Calculated properties

[r2SCAN+rVV10] uncharged 180° domain wall in an SnS-type monolayer of SnTe, started on a row with an upper metal, two walls per 10 cells (remark: not checked against measurements; the walls overlap; the wall may be at a saddle, and functionals differ widely): domain wall energy (negative if stripe domains are favored) = 15.64 meV/Å, peak polar displacement between the walls normalised to that of the uniformly polarised layer = 0.63